Formula  Symmetry  System  Method  Remark  Result
zinc tin arsenide  P-4m2  same cell size and shape as ZnSnP2  DFT-PBE  -  lowest optical phonon frequency at Γ (imaginary shown as negative) 34.89 cm⁻¹
TlScF4  P4/mmm  +3% uniaxial strain along [001]  DFT-PBEsol  -  lowest optical phonon frequency at Γ (imaginary shown as negative) -65.83 cm⁻¹; mean electronic dielectric constant ε_∞ 2.741; zero-frequency electronic refractive index (directional average) 1.656; optical birefringence (extraordinary minus ordinary) -0.026
LiCaP  P-62m  +1% (0001) biaxial strain  DFT-PBEsol  -  lowest optical phonon frequency at Γ (imaginary shown as negative) 147.4 cm⁻¹
ScInO3  R3c  -  MACE-MPA-0+D3(BJ) (machine-learned potential)  -  lowest optical phonon frequency at Γ (imaginary shown as negative) 139.8 cm⁻¹
Sc5In2N7  R-3m  -  MACE-MPA-0 (machine-learned potential)  -  lowest optical phonon frequency at Γ (imaginary shown as negative) 64.79 cm⁻¹
Ta3Hf2C5  I4/mmm  -  PET-MAD-S 1.6 (machine-learned potential)  -  lowest optical phonon frequency at Γ (imaginary shown as negative) 67.90 cm⁻¹
BaPd2Sb2  P4/mmm  on the lattice of BaPd2As2  PET-OMat-S (machine-learned potential)  doubtful: it relaxed to a cell whose proportions differ from the given one's by over 8%  lowest optical phonon frequency at Γ (imaginary shown as negative) 74.49 cm⁻¹
orthorhombic Ca2Si  Pnma  -3% uniaxial strain along [010], other dimensions held  SevenNet-0+D3(BJ) (machine-learned potential)  -  lowest optical phonon frequency at Γ (imaginary shown as negative) 88.53 cm⁻¹
KLiTa2O6  R3  -1.5% (0001) biaxial strain  DFT-PBEsol  -  lowest optical phonon frequency at Γ (imaginary shown as negative) 78.48 cm⁻¹; mean electronic dielectric constant ε_∞ 5.136; zero-frequency electronic refractive index (directional average) 2.266; optical birefringence (extraordinary minus ordinary) 0.003
CoMn3B2  Fmm2  -  MACE-MPA-0 (machine-learned potential)  -  lowest optical phonon frequency at Γ (imaginary shown as negative) 164.9 cm⁻¹
t-tellurium  -  uniaxially strained by +1.6% along [11-20], zero transverse strain  PBEsol+D3  -  lowest optical phonon frequency at Γ (imaginary shown as negative) 66.61 cm⁻¹
Cd2AsCl  R3m  +1.6% (0001) biaxial strain  PET-OMAD-S (machine-learned potential)  -  lowest optical phonon frequency at Γ (imaginary shown as negative) 28.98 cm⁻¹
Hf2SiN4  I-42d  -  PET-OMAD-S+D3(BJ) (machine-learned potential)  -  lowest optical phonon frequency at Γ (imaginary shown as negative) 97.90 cm⁻¹
TaNbC2  P-6m2  -0.8% (0001) biaxial strain  PET-OMat-S (machine-learned potential)  -  lowest optical phonon frequency at Γ (imaginary shown as negative) 183.5 cm⁻¹
Ag2PdSiO4  I-4m2  -  SevenNet-l3i5 (machine-learned potential)  -  lowest optical phonon frequency at Γ (imaginary shown as negative) -531.8 cm⁻¹
germanium monosulfide  -  two-dimensional structure, uniaxially strained by +0.75% along a shortest lattice vector  SevenNet-0 (machine-learned potential)  -  lowest optical phonon frequency at Γ (imaginary shown as negative) 59.19 cm⁻¹